formula	case	measured	theory	remark	result
cubic spinel MgV$_2$O$_4$	-	-	PBE+U	not the ground state	calculated band gap 0.00 eV
alpha-LiIO$_3$	+2% uniaxial strain along [0001]	unstrained LiIO3 (P63): highest zone-centre phonon = 848 cm⁻¹ (single crystal, E1 polar mode, Raman)	GGA-PBEsol	without LO-TO splitting	top optical phonon 778 cm⁻¹